Simulation summary

RbReO₄ (space group I4₁/a) by PBE => V/N 20 A^3/atom